La4Al3InO12 (P-1) by r²SCAN => formation energy from the elements -3.44 eV atom⁻¹
TiCu7 (Fm-3m) by r²SCAN-L (remark: doubtful: it includes the strain energy of another functional's geometry) => formation energy from the elements 0.09 eV atom⁻¹
Sc3UCo6Ge2 (P3m1), +1% biaxial strain in the (0001) plane by HISS => average volume per atom 13.9 Å^3/atom
Ni6AgAu (P4/mmm), no spin by MN15-L => DOS near EF (about ±0.2 eV) 2.181 states/eV per atom